Q: What does AM05 give for Cs3KH4 (Cmmm)?
A: The electron effective mass is 0.49 mₑ.